Simulation summary

According to PBEsol, ordered HfGe0.5Si0.5O4 (I-4m2) has a formation energy from the elements of -3.01 eV atom⁻¹.